- TiZrAg (I4mm): PBEsol formation energy per atom -0.09 eV/atom
- orthorhombic TaSbV2O10 (Amm2): PBEsol formation energy per atom -2.12 eV/atom
- monoclinic K2SrMg2S4 (C2/m): PBEsol formation energy per atom -1.52 eV/atom
- orthorhombic CsLaLuF7 (Amm2): SOGGA formation energy per atom -3.79 eV/atom
- RhSn2 (Fm-3m): PET-MAD-S 1.6 (machine-learned potential) formation energy per atom -0.41 eV/atom
- monoclinic Li3PSSe3 (Cm): MACE-MPA-0 (machine-learned potential) formation energy per atom -0.80 eV/atom
- Au3InSb2 (I4/mmm): SevenNet-l3i5 (machine-learned potential) formation energy per atom -0.10 eV/atom
- Y6Zn2AlIn3 (I4mm): HSE06 formation energy per atom -0.53 eV/atom
- trigonal HfNb3Ga2N2 (P3m1): HSE06 (remark: doubtful: it includes the strain energy of another functional's geometry) formation energy per atom -0.86 eV/atom
- tetragonal LiCu2SbS4 (I-4): r²SCAN formation energy per atom -0.55 eV/atom
- cubic TaAlPt4 (F-43m): HSE06 formation energy per atom -0.32 eV/atom
- monoclinic TaNb2Se6H3 (Cm): SCAN+rVV10 formation energy per atom -0.82 eV/atom
- monoclinic Sc3AlGeO8 (Cm): r²SCAN formation energy per atom -3.14 eV/atom
- half-Heusler TiIrAs (F-43m): RPA@r2SCAN formation energy per atom -0.85 eV/atom
- orthorhombic Mg5ZnO6 (Amm2): BLYP+D3(BJ) formation energy per atom -2.86 eV/atom
- tetragonal K2TeBr4I2 (I4/mmm): PET-OMAD-S+D3(BJ) (machine-learned potential) formation energy per atom -1.20 eV/atom